DFT results

CsRbTeI6 (space group F-43m, #216), +4.5% uniaxial strain along [001], other dimensions held
functional: GGA-PBEsol
remark: doubtful
orientationally averaged effective hole mass (harmonic average): 0.755 m_e

Ti-Ta-Rh-Pt compound Ti2TaRh6Pt3 (space group Pmm2, #25)
functional: GGA-PBE
mean density of states in a window of roughly ±0.4 eV centred on E_F: 0.579 states/eV per atom

4H-ZnSe (space group P6_3mc, #186)
functional: PET-OMAD-S (machine-learned potential)
lowest zone-center optical phonon frequency (negative if imaginary): 43.41 cm-1

ordered Sn0.5Si0.5O2 (space group Pnc2, #30)
functional: r²SCAN
mean atomic volume: 9.8 Å3/atom